DFT results

Within vdW-DF-cx, AgZn2GaO4 in C2 (remark: doubtful: it includes the strain energy of another functional's geometry) is found to have an energy relative to the I-42m order of 16.80 meV/atom. Within MVS, chromous sulfide (CrS) in P63/mmc, no. 194 (remark: not the ground state) is found to have a density of states within about 0.2 eV of the Fermi level of 0.525 states/eV per atom, a mean Fermi velocity of 4.266 10⁵ m/s, a spin polarisation near the Fermi level of 31.07 % and a largest spin moment on one atom of 3.211 μB. Experimentally, CrS (monoclinic, C2/c) has an ordered moment of 3.4 μB (for Cr, neutron diffraction). Within r²SCAN, samarium chromium molybdenum oxide (Sm2CrMoO8) in I-4m2, no. 119 (uniaxial ε_[001] = +4.5%, ε_⊥ = 0) is found to have a density of states within about 0.4 eV of the Fermi level of 0.658 states/eV per atom, a spin polarisation near the Fermi level of 97.58 % and a largest spin moment on one atom of 5.175 μB. Within GGA-PBEsol, the Co-Pd-Zn compound CoPd4Zn in P4/mmm, no. 123 is found to have a Young's modulus (Hill average) of 183.2 GPa, an elastic constant C11 of 293.2 GPa, an elastic constant C12 of 106.8 GPa, an elastic constant C13 of 176.8 GPa, an elastic constant C33 of 232.0 GPa and an elastic constant C44 of 106.7 GPa. Within r²SCAN, MgLi2SiTe4 in I-42m, no. 121 is found to have a bulk modulus of 29 GPa. FeCuC5N6O in I4mm (+1.6% biaxial strain in the (110) plane) was studied in r²SCAN, where its calculated band gap equals 1.77 eV. Within r²SCAN, lithium cadmium nitride (Li4CdN2) in C2/m, no. 12 (biaxially strained by -2.4% in the (0001) plane) is found to have a hole mass (harmonic mean over directions) of 1.204 m_e, a median energy of the optical transitions of 3.838 eV, an energy relative to the unstrained cell of 7.704 meV/atom and a mean in-plane stress, positive in tension of -4.271 GPa. Ni3GaVSe8 in R3m was studied in PBEsol+DMFT, where its largest lasting moment of a d shell in the paramagnet equals 0.193 μB, its largest instantaneous moment of a d shell equals 1.804 μB and its mass enhancement of the quasiparticles equals 1.290. Within HSE, As2SO5 in Cm, no. 8 (under 5 GPa) is found to have a calculated band gap of 3.60 eV. Within r²SCAN, silver tungsten oxide (Ag4WO5) in I4/m, no. 87 (biaxially strained by +1% in the (001) plane) is found to have a lattice constant a of 8.591 Å, a lattice constant c of 3.804 Å, a density of 8.226 g/cm³, a mean distance to the nearest neighbour of 2.077 Å, a shortest distance from O to its first shell of neighbours of 1.902 Å and a longest distance from O to its first shell of neighbours of 1.933 Å. SnGe3S4 in Pmmm, no. 47 was studied in r²SCAN, where its density of states within about 0.2 eV of the Fermi level equals 0.027 states/eV per atom. Within HSE03, the Sr-Mg-Zn compound SrMg2Zn6 in Immm, no. 71 is found to have a calculated band gap of 0.00 eV. Within r²SCAN, copper zinc oxide (Cu2ZnO4) in I41/a, no. 88 (biaxially strained by -1.2% in the (001) plane) (remark: doubtful) is found to have an electron effective mass of 8.28 electron masses. Within HSE06+D3, hafnium titanium tin sulfide (HfTi2SnS8) in P3m1, no. 156 is found to have a calculated smallest direct gap of 1.337 eV and a hole mass (harmonic mean over directions) of 0.293 m_e. Within GGA-PBEsol, cesium thallium rhodium chloride (Cs2TlRhCl6) in Fm-3m, no. 225 is found to have an elastic constant C44 of 6.41 GPa, a Poisson's ratio (Hill average) of 0.306, a longitudinal speed of sound in a polycrystal of 2.952 km/s, a transverse speed of sound in a polycrystal of 1.559 km/s and an elastic Debye temperature of 168.9 K. Within r²SCAN, Co5O8 in F-43m is found to have a calculated band gap of 0.00 eV. D022 VPt3 (ferromagnetically ordered) was studied in DFT-LDA, where its density of states within about 0.4 eV of the Fermi level equals 0.970 states/eV per atom, its spin polarisation near the Fermi level equals 5.49 % and its largest spin moment on one atom equals 0.173 μB. As measured, VPt3 (phase not stated) has an ordered moment of 1 μB (for V, 1.7 K, atomically ordered). Within HSE, D019 V3Sn in P63/mmc, no. 194 is found to have a density of states within about 0.2 eV of the Fermi level of 0.740 states/eV per atom. Within r2SCAN+rVV10, zirconium boride (Zr2B3) in Cmcm, no. 63 is found to have a formation energy of -0.96 eV per atom. Within SevenNet-0 (machine-learned potential), MnCo2Pt5Ni2 in P2/m is found to have a shear modulus (Hill average) of 60.85 GPa, a Young's modulus (Hill average) of 164.4 GPa, a Poisson's ratio (Hill average) of 0.351, a longitudinal speed of sound in a polycrystal of 4.141 km/s, a transverse speed of sound in a polycrystal of 1.983 km/s and an elastic Debye temperature of 278.3 K. Within r²SCAN, antiperovskite Y3TlC is found to have a density of 6.779 g/cm³, a mean distance to the nearest neighbour of 2.658 Å, a lattice constant a of 4.910 Å and a mean distance from the Y site to its 2 nearest neighbours of 2.455 Å. Cd2TeSO8 in P-4m2 (on the lattice of Mg2TeSO8) was studied in GGA-PBEsol, where its electron effective mass equals 0.53 electron masses. Within GGA-PBEsol, the Mo-Rh compound MoRh2 in I4/mmm, no. 139 is found to have a bulk modulus of 282 GPa. SrBiSbB2O7 in R3, no. 146 was studied in GGA-PBEsol, where its formation energy equals -2.15 eV per atom. Within DFT-LDA, the Ti-Rh-Al compound TiRh2Al in Fm-3m, no. 225 (with the lattice vectors of TiCo2Al) is found to have a density of states within about 0.2 eV of the Fermi level of 0.714 states/eV per atom and a mean Fermi velocity of 3.062 10⁵ m/s. Within GGA-PBEsol, zinc tin chloride (ZnSnCl6) in P312, no. 149 is found to have a density of 3.718 g/cm³, a mean distance to the nearest neighbour of 2.465 Å, a lattice constant a of 6.047 Å, a lattice constant c of 5.597 Å and a mean distance from the Zn site to its 6 nearest neighbours of 2.465 Å. Within DFT-LDA, BaSrCa2Zn4Si4 in C2/m, no. 12 is found to have a formation energy of -0.47 eV per atom. LuGe3O6H3 in R3m was studied in MACE-MPA-0 (machine-learned potential) (remark: doubtful: it relaxed to a cell whose proportions differ from the given one's by over 8%), where its lowest optical phonon at the zone centre (negative if imaginary) equals -115.6 cm⁻¹. Within MACE-MPA-0 (machine-learned potential), Pb3HfTi2O9 in Pm is found to have a shear modulus (Hill average) of 28.64 GPa, a Young's modulus (Hill average) of 73.98 GPa, a Poisson's ratio (Hill average) of 0.291, a longitudinal speed of sound in a polycrystal of 3.486 km/s, a transverse speed of sound in a polycrystal of 1.891 km/s and an elastic Debye temperature of 258.4 K. Within PET-OMat-S (machine-learned potential), the Mg-Pt-Sn compound MgPt5Sn in P4/mmm, no. 123 is found to have a shear modulus (Hill average) of 60.86 GPa, a Young's modulus (Hill average) of 162.1 GPa, an elastic constant C11 of 216.2 GPa, an elastic constant C12 of 136.6 GPa, an elastic constant C13 of 129.7 GPa and an elastic constant C33 of 218.0 GPa. Within GGA-PBEsol, D1a WNi4 (biaxially strained by +3% in the (110) plane) is found to have a density of states within about 0.2 eV of the Fermi level of 0.966 states/eV per atom, an energy relative to the unstrained cell of 21.73 meV/atom and a mean in-plane stress, positive in tension of 9.680 GPa. Within OFR2, Al3NAs2 in P-3m1 is found to have a formation energy of -0.23 eV per atom.